Simulation summary

Calculations on Mg₂CdZnO₄ (space group P4/mmm, tetragonal) with PET-MAD-S 1.6 (machine-learned potential) yield a mean atomic volume of 11 Å^3/atom.
Calculations on Si₂GeO₆ (space group C2, monoclinic) with vdW-DF-C09 yield a mean atomic volume of 12 Å^3/atom.